Ge, doped with 10^20.27 cm⁻³ Ga, grown at 650 °C
functional: VASP (PBEsol with hybrid band edges)
remark: in holes, at the solubility limit
log10 of the doping limit in cm⁻³: 20.44